[r²SCAN+rVV10] Rb2PtTe2 (space group Immm): ΔHf = -0.94 eV atom⁻¹
[r²SCAN+rVV10] AsCuSiZr (space group P4/nmm): crystal density = 6.68 g/cm³, energy relative to the most stable decomposition products = 4 meV atom⁻¹, E_coh per atom = 5.20 eV atom⁻¹, DOS(EF) = 0.15 per eV per atom